DFT results

compound & space group & system & method & result \\
\hline
CdZn2S3(100) surface & I-4m2, tetragonal & slab thickness = 3.9 Å & DFT-PBE & avg. NN distance r_NN 2.306 Å; vertical distance between the film's topmost and bottommost nuclei 2.379 Å; closest atom–atom distance 2.263 Å \\
Cs2GaBSe6 & P21 & - & mBJ & direction-averaged hole mass m_h (harmonic mean) 2.212 mₑ \\